EuTcH$_{8}$ (I4mm) / r²SCAN / net magnetic moment μ: 0.60 μB per atom
CrSe2 (P-3m1) / r²SCAN+rVV10 / net magnetic moment μ: 0.77 μB per atom
TlF (Fm-3m) / r²SCAN+rVV10 / net magnetic moment μ: 0.00 μB per atom
FeAuF$_{5}$ (P-1) / r²SCAN+U / net magnetic moment μ: 0.00 μB per atom
InTaO$_{4}$ (C2/c) / r²SCAN / net magnetic moment μ: 0.00 μB per atom
BaMgPt (P4/nmm) / GGA-PBE / net magnetic moment μ: 0.00 μB per atom
ScNi2B2 (C2/c) / r²SCAN / net magnetic moment μ: 0.00 μB per atom
K2MgCrF6 (I4/mmm) / r²SCAN+U (remark: the magnetic order is undecided) / net magnetic moment μ: 0.40 μB per atom
Ca$_{3}$In$_{2}$Si$_{3}$O$_{12}$ (Ia-3d) / HSE / net magnetic moment μ: 0.00 μB per atom
NaOsSiO$_{5}$ (C2/c) / r²SCAN / net magnetic moment μ: 0.00 μB per atom
FeV$_{2}$SbO$_{8}$ (Immm) / r²SCAN+U / net magnetic moment μ: 0.00 μB per atom
FeCoP (P-62m) / r²SCAN (remark: the magnetic order is undecided) / net magnetic moment μ: 0.74 μB per atom
CsAs$_{4}$O$_{6}$Cl (P6/mmm) / r²SCAN+rVV10 / net magnetic moment μ: 0.00 μB per atom
AgF4 (Im-3m) / GGA-PBE / net magnetic moment μ: 0.06 μB per atom
RbLuO$_{2}$ (P6$_{3}$/mmc) / GGA-PBE / net magnetic moment μ: 0.00 μB per atom
LiSmS$_{2}$ (R-3m) / r²SCAN+rVV10 (remark: 4f moments left out) / net magnetic moment μ: 0.00 μB per atom
CoMnF$_{4}$ (Cm) / r²SCAN+U / net magnetic moment μ: 0.00 μB per atom
ZnFeF$_{5}$ (C2/c) / r²SCAN+U+rVV10 / net magnetic moment μ: 0.00 μB per atom
K$_{2}$RuSb$_{2}$ (Ibam) / r²SCAN / net magnetic moment μ: 0.00 μB per atom
ordered Sr$_{0.5}$Ca$_{0.5}$Se$_{0.5}$S$_{0.5}$ (P4mm) / r²SCAN / net magnetic moment μ: 0.00 μB per atom
IrTeCl (P21/m) / r²SCAN+D4 / net magnetic moment μ: 0.00 μB per atom
Os3Ir2Cu3 (P-6m2) / r²SCAN / net magnetic moment μ: 0.00 μB per atom
Mg$_{2}$(PO$_{4}$)F (I4$_{1}$/amd) / r²SCAN+U / net magnetic moment μ: 0.00 μB per atom
CsO$_{2}$ (Immm) / r²SCAN+U / net magnetic moment μ: 0.33 μB per atom
PbSO$_{4}$ (C2/m) / GGA-PBE / net magnetic moment μ: 0.00 μB per atom
MgNiPtO$_{4}$ (Imma) / HSE / net magnetic moment μ: 0.00 μB per atom
AgInTe2 (Pna21) / r²SCAN+rVV10 / net magnetic moment μ: 0.00 μB per atom
SrTa$_{2}$O$_{6}$ (Pnma) / r²SCAN+rVV10 / net magnetic moment μ: 0.00 μB per atom
HgAs$_{2}$ (Pna2$_{1}$) / r²SCAN+rVV10 / net magnetic moment μ: 0.00 μB per atom
LuFe3B2 (P6/mmm) / GGA-PBE / net magnetic moment μ: 0.58 μB per atom
MgNiP (I41md) / r²SCAN / net magnetic moment μ: 0.00 μB per atom
TiSiAs (C2/m) / r²SCAN+rVV10 / net magnetic moment μ: 0.00 μB per atom